DFT results

Ta2Pt2AlIn (space group P-4m2) / GGA-PBEsol / lowest zone-centre optic mode frequency (negative when imaginary) 109.2 1/cm
C3H12GaN (space group R3m), pressure: 8 GPa / rVV10 / lowest zone-centre optic mode frequency (negative when imaginary) -276.6 1/cm
Y3CuAg2Ga3 (space group P-62m) / PET-MAD-S 1.6 (machine-learned potential) / lowest zone-centre optic mode frequency (negative when imaginary) 73.92 1/cm
ZrCo5 (space group Cmmm) / r²SCAN (remark: doubtful) / lowest zone-centre optic mode frequency (negative when imaginary) 124.0 1/cm
Cu2Si3 (space group P-3m1) / PET-OMAD-S (machine-learned potential) / lowest zone-centre optic mode frequency (negative when imaginary) 107.3 1/cm
Y4Ni2ZnGa (space group R-3m) / PET-OMat-S (machine-learned potential) / lowest zone-centre optic mode frequency (negative when imaginary) 52.85 1/cm
Pt5Si (space group P-62m) / PET-OMat-S (machine-learned potential) / lowest zone-centre optic mode frequency (negative when imaginary) -36.21 1/cm
Hf3PbC2 (space group P6_3/mmc) / PET-MAD-S 1.6 (machine-learned potential) / lowest zone-centre optic mode frequency (negative when imaginary) 37.51 1/cm
Co2Ni9As (space group P4/mmm) / PET-OMat-S (machine-learned potential) / lowest zone-centre optic mode frequency (negative when imaginary) 96.03 1/cm
SrNiIrSn2 (space group P4/nmm) / PET-OMat-S (machine-learned potential) / lowest zone-centre optic mode frequency (negative when imaginary) -34.17 1/cm
Ti3Co2Cu2 (space group I4/mmm) / EAM (force field) / lowest zone-centre optic mode frequency (negative when imaginary) 101.7 1/cm
MnNi3Co (space group I4mm) / SevenNet-l3i5 (machine-learned potential) / lowest zone-centre optic mode frequency (negative when imaginary) 158.3 1/cm
CoWAs2 (space group P6_3/mmc) / HSE / lowest zone-centre optic mode frequency (negative when imaginary) 95.43 1/cm
Ba2AlO3Br (space group P4/nmm) / MACE-MPA-0 (machine-learned potential) / lowest zone-centre optic mode frequency (negative when imaginary) 30.02 1/cm
NbAg8 (space group I4/mmm) / r²SCAN / lowest zone-centre optic mode frequency (negative when imaginary) 64.10 1/cm
ZrPd5In (space group P4/mmm) / MACE-MPA-0 (machine-learned potential) / lowest zone-centre optic mode frequency (negative when imaginary) 91.34 1/cm
Fe6PtPdMn2 (space group P4mm) / MACE-MPA-0 (machine-learned potential) / lowest zone-centre optic mode frequency (negative when imaginary) 53.51 1/cm
Zr2NbFe2 (space group Immm) / r²SCAN / lowest zone-centre optic mode frequency (negative when imaginary) 86.56 1/cm
Ni3Ag2Cu2 (space group C2/m) / EAM (force field) / lowest zone-centre optic mode frequency (negative when imaginary) 73.10 1/cm
TiV2Co (space group Immm) / GGA-PBEsol / lowest zone-centre optic mode frequency (negative when imaginary) 176.8 1/cm
gallium vanadate (GaVO4) (space group I4_1/amd) / GGA-PBEsol / lowest zone-centre optic mode frequency (negative when imaginary) 108.7 1/cm / mean clamped-ion dielectric constant 4.708 / absorption edge at α = 10 μm⁻¹ 3.341 eV / reflectance R at λ = 589 nm 18.99 % / real refractive index (589 nm) 2.545 / extinction coefficient k at 589 nm 0.000
TiCoBi (space group F-43m) / DFT-LDA / lowest zone-centre optic mode frequency (negative when imaginary) 213.0 1/cm
CoPtPdCu (space group F-43m) / EAM (force field) / lowest zone-centre optic mode frequency (negative when imaginary) 142.8 1/cm
C8H32N4O16P4 (space group I-4), pressure: 4 GPa / rVV10 / lowest zone-centre optic mode frequency (negative when imaginary) 62.46 1/cm